a-SiO2-Ta2O5-MgO (molar ratio 51.5:17:31.6) was studied in r2SCAN meta-GGA (remark: a learned potential made the glass), where its formation energy per atom (ΔEf) equals -2.921 eV atom⁻¹.
Within HSE06 hybrid DFT, amorphous SrO/TiO2-doped SiO2 (14 mol% SrO and 6 mol% TiO2) (remark: a learned potential made the glass) is found to have a theoretical energy gap including band tails of 4.836 eV.
Within r2SCAN+rVV10, amorphous Zn52Ga48 oxide (remark: a learned potential made the glass; this method failed its lab check; its conductivities tend to be low) is found to have an Allen–Feldman (AF) thermal conductivity at room temperature of 0.787 W/(m K) and a thermal diffusivity at room temperature of 0.303 mm²/s.
Within r2SCAN with HSE06's shift, amorphous P2O5-doped SiO2 (9.9 mol% P2O5) (remark: a learned potential made the glass) is found to have a theoretical Tauc gap energy ET of 7.848 eV and an index of refraction at 633 nm of 1.483.
an amorphous solid of 66.8% SiO2, 33.2% Li2O by moles was studied in r2SCAN+rVV10 (remark: a learned potential made the glass), where its clamped-ion relative permittivity equals 2.38 and its relative permittivity εr (static) equals 6.48.
a-B2O3-Al2O3 (40 mol% Al2O3, balance B2O3) was studied in r2SCAN+rVV10 (remark: a learned potential made the glass), where its clamped-ion relative permittivity equals 2.43 and its relative permittivity εr (static) equals 5.28.
a-Ta2O5-Bi2O3-La2O3-ZrO2 (molar ratio 61.1:13:11.1:14.8) was studied in r2SCAN+rVV10 (remark: a learned potential made the glass), where its clamped-ion relative permittivity equals 4.44 and its relative permittivity εr (static) equals 23.5.
Within r2SCAN meta-GGA, a-Te54Si29Sb9Sn8 (remark: a learned potential made the glass) is found to have a DC dielectric constant of 17.796.
Within r2SCAN+rVV10, amorphous Na2O/ZnO-doped SiO2 (8.1 mol% Na2O and 5.4 mol% ZnO) (remark: a learned potential made the glass; this method failed its lab check; its conductivities tend to be low) is found to have an Allen–Feldman (AF) thermal conductivity at room temperature of 0.874 W/(m K) and a thermal diffusivity at room temperature of 0.485 mm²/s.
Co45B28Fe22Ta5 metallic glass was studied in r2SCAN meta-GGA (remark: a learned potential made the glass), where its mass density equals 8.597 g cm⁻³, its average CN equals 11.945, its mean bond length equals 2.404 Å and its formation energy per atom (E_form) equals -0.045 eV atom⁻¹.
Within r2SCAN+rVV10, a-ZnO-GeO2-In2O3 (molar ratio 69.8:26:4.2) (remark: a learned potential made the glass) is found to have a harmonic cV at 500 K of 0.558 J/g·K and a harmonic cV at 600 K of 0.576 J/g·K.
a-Se55Ge28Sb17 was studied in r2SCAN+rVV10 (remark: a learned potential made the glass), where its harmonic cV at 100 K equals 0.214 J/g·K, its harmonic cV at 150 K equals 0.251 J/g·K, its harmonic cV at 200 K equals 0.268 J/g·K, its harmonic cV at 250 K equals 0.277 J/g·K, its harmonic cV at room temperature equals 0.282 J/g·K and its harmonic cV at 400 K equals 0.288 J/g·K.
amorphous BaO-doped SiO2 (9 mol% BaO) was studied in r2SCAN+rVV10 (remark: a learned potential made the glass), where its average Z*(Ba) equals 2.56 e, its average Z*(O) equals -1.64 e and its average Z*(Si) equals 3.20 e.
Within r2SCAN+rVV10, amorphous Si66N26C8 at 2.588 g/cm³ (remark: a learned potential made the glass) is found to have a harmonic cV at 100 K of 0.232 J/g·K, a harmonic cV at 150 K of 0.400 J/g·K, a harmonic cV at 200 K of 0.538 J/g·K, a harmonic cV at 250 K of 0.646 J/g·K, a harmonic cV at room temperature of 0.729 J/g·K and a harmonic cV at 400 K of 0.843 J/g·K.
a-Se40Ge28Si24As8 was studied in r2SCAN+rVV10 (remark: a learned potential made the glass; this method failed its lab check; its conductivities tend to be low), where its Allen-Feldman thermal conductivity at 600 K equals 0.211 W/(m K).
Interstitial Cl in amorphous Si4O5N2 was studied in HSE06 hybrid DFT (remark: this method missed its lab check in oxides; a learned potential made the glass; HSE06 spreads holes too much in silica), where its SD of vertical charge transition level from E_VBM across defect sites (q: +1 → 0) equals 0.43 eV and its SD of vertical charge transition level from E_VBM across defect sites (q: 0 → -1) equals 0.65 eV.